{"formula": "In3Ga4Sb4As3", "sg": "R3m", "case": "+1.2% biaxial strain in the (0001) plane", "xc": "DFT-r2SCAN", "ε_⊥ (normal to the (0001) plane) [%]": -0.587}